Sc2IrO6 (P42/mnm) | r²SCAN | band gap pressure coefficient -5.5 meV/GPa | calculated volume deformation potential of the band gap aV 1.06 eV | calculated V(∂Eg^dir/∂V) 0.91 eV | d(log moment)/d(log volume) 0.23 | B 194 GPa
AgZnIn (P3m1) | r²SCAN | occupation n_4d per Ag atom 9.8 | band center ε_4d − EF of occupied Ag states -5.14 eV | occupation n_3d per Zn atom 10 | band center ε_3d − EF of occupied Zn states -7.60 eV | occupation n_5s per In atom 1.3 | band center ε_5s − EF of occupied In states -5.27 eV
Cs2SrV2O7 (C2/c, #15) | r²SCAN | effective electron mass at 16° to the c direction 3.6 m0 | electron mass in a direction 16° away from the perpendicular to the b–c plane 5.5 m0 | electron effective mass along b 18 m0
LaPt2GeSi (P4/nmm, #129) | r²SCAN | ρλ product along the least favorable axis 71.6 ×10⁻¹⁶ Ω m²
Cu3Au2Si (Cm, #8) | r²SCAN | shortest Cu–Si distance 2.39 Å | shortest Au–Si distance 2.48 Å | shortest Cu–Au distance 2.56 Å
IrPdAl2 (P4/mmm) | r²SCAN | Vzz(Pd) 2.75 ×10²¹ V/m² | Pd quadrupolar asymmetry parameter ηQ 0.00 | Pd NQCC (absolute value) 43.9 MHz | highest zero-field quadrupole resonance frequency of the Pd nuclei 13.2 MHz | Vzz(Al) -1.34 ×10²¹ V/m² | Al quadrupolar asymmetry parameter ηQ 0.98
YNiGa6 (P4/mmm, #123) | r²SCAN | stiffness coefficient c11 143 GPa | stiffness coefficient c12 50.1 GPa | stiffness coefficient c13 80.1 GPa | stiffness coefficient c33 134 GPa | stiffness coefficient c44 41.2 GPa | stiffness coefficient c66 35.8 GPa
Ti4N5 (I4/m) | r²SCAN | optical absorption per unit volume of a small spherical particle in water between 400 and 700 nm 11 μm²/μm³ | optical absorption per unit volume of a small spherical particle in water between 700 and 1350 nm 9.1 μm²/μm³
SrLa2Pt (R-3m, #166) | r²SCAN | absorptive part of the interband relative permittivity at 0.5 eV 59 | absorptive part of the interband relative permittivity at 0.75 eV 48 | absorptive part of the interband relative permittivity at 1 eV 38 | absorptive part of the interband relative permittivity at 1.25 eV 26 | absorptive part of the interband relative permittivity at 1.5 eV 16 | absorptive part of the interband relative permittivity at 2 eV 9.6
CePdIn4 (Cmcm, #63) | r²SCAN | average net Bader charge per Ce atom 1.37 e | average net Bader charge per Pd atom -1.01 e | average net Bader charge per In atom -0.09 e
pyrochlore Hg2Ni2SF6 | HSE | calculated min. direct gap 3.16 eV | calculated band-gap energy (incl. SOC) 3.13 eV
Ca7Mg (Fm-3m, #225) | r²SCAN | average net Bader charge per Mg atom -1.72 e
Y5PtIn2 (Pbam, #55) | r²SCAN | width of the hyperbolic frequency range 0.00 eV | mean interband ε″ (800–2500 nm) 35
FrKMnBr4 (P21/m) | r2SCAN+U+rVV10 | convex hull distance ΔE_hull 44 meV/atom | ρ 4.24 g/cc | formation energy with SOC -1.677 eV atom⁻¹
KBS3 (P21/c, #14) | r2SCAN + SOC | valence-band spin splitting Δv 0.00 meV | VB spin-splitting coefficient α 0.00 eV Å | energy separation of the spin-split conduction bands 0.00 meV | conduction-band spin-splitting coefficient α 0.00 eV Å
Nb2NiPd (P4/mmm) | r²SCAN | avg. Bader vol. (Nb) 14.3 Å³ | avg. Bader vol. (Ni) 13.9 Å³ | avg. Bader vol. (Pd) 17.9 Å³
ZrTa4Nb5 (P4/mmm, #123) | r²SCAN | width of the hyperbolic frequency range 0.00 eV | mean interband ε″ (800–2500 nm) 28
Li4PoO5 (P-1, #2) | r²SCAN | volume per atom 10 A^3/atom
Ni3PtAl4 (R3, #146) | r²SCAN | avg. Bader vol. (Ni) 17.4 Å³ | avg. Bader vol. (Pt) 26.5 Å³ | avg. Bader vol. (Al) 5.7 Å³
Mg2Ag8Sn (C2/m, #12) | r²SCAN | ρλ product along the least favorable axis 14.2 ×10⁻¹⁶ Ω m²
Np3PN6 (Cmc21, #36) | r²SCAN | electron effective mass along b 1.6 m0 | a-axis electron effective mass 2.0 m0 | c-axis electron effective mass 6.2 m0
La5Sb2NSe (P4/mmm) | r2SCAN+rVV10 | plasma frequency ωp 2.86 eV | root mean square (RMS) electron velocity on the Fermi surface 3.43 ×10⁵ m/s | product of electrical resistivity ρ and carrier mean free path λ 22.5 ×10⁻¹⁶ Ω m² | plasma frequency along the direction where it is lowest 1.75 eV | ħω_p (max) 3.28 eV | ρλ along the most favorable axis 18.0 ×10⁻¹⁶ Ω m²
AgSnAsSe3 (P21/m, #11) | r2SCAN+rVV10 | convex hull distance ΔE_hull 97 meV/atom | cohesive energy 3.15 eV atom⁻¹ | ρ 6.19 g/cc | formation energy with SOC -0.175 eV atom⁻¹
2H-GdI2 | r2SCAN+rVV10 | magnitude of the Gd spin magnetic moment with spin-orbit coupling 7.38 μB
YAcO2S (P4mm) | r²SCAN | O NQCC (absolute value) 0.468 MHz | highest zero-field quadrupole resonance frequency of the O nuclei 0.140 MHz | Vzz(S) -0.116 ×10²¹ V/m² | S quadrupolar asymmetry parameter ηQ 0.00 | S NQCC (absolute value) 0.195 MHz | highest zero-field quadrupole resonance frequency of the S nuclei 0.098 MHz
CaPd2P (Cmcm, #63) | r²SCAN | N_3d(EF) of Ca in states/(eV·Ca atom) 0.23 | N_4d(EF) of Pd in states/(eV·Pd atom) 0.25 | N_3p(EF) of P in states/(eV·P atom) 0.44
CuFeI2Br2 (P1, #1) | r2SCAN+U+rVV10 | avg. Bader vol. (Cu) 15.7 Å³ | avg. Bader vol. (Fe) 13.6 Å³ | avg. Bader vol. (I) 43.7 Å³ | avg. Bader vol. (Br) 36.4 Å³
VNi12Si3 (P4/mmm, #123) | r²SCAN | local magnetic moment on V 0.13 μB
Mg4Pd15Zn (P4/mmm) | r²SCAN | average net Bader charge per Mg atom 1.62 e | average net Bader charge per Pd atom -0.47 e | average net Bader charge per Zn atom 0.58 e
TlMnF4·H2O (C2/c, #15) | r2SCAN+U | hole mass 4° off the a-axis 8.6 m0 | hole effective mass at 4° from the c* axis 16 m0
HfTa5C4 (C2/m) | r²SCAN | stiffness coefficient c11 476 GPa | stiffness coefficient c12 134 GPa | stiffness coefficient c13 173 GPa | stiffness coefficient c22 506 GPa | stiffness coefficient c23 169 GPa | stiffness coefficient c33 438 GPa
BaCo2P2 (I4/mmm, #139) | r²SCAN | absorptive part of the interband relative permittivity at 0.5 eV 21 | absorptive part of the interband relative permittivity at 0.75 eV 20 | absorptive part of the interband relative permittivity at 1 eV 13 | absorptive part of the interband relative permittivity at 1.25 eV 15 | absorptive part of the interband relative permittivity at 1.5 eV 13 | absorptive part of the interband relative permittivity at 2 eV 10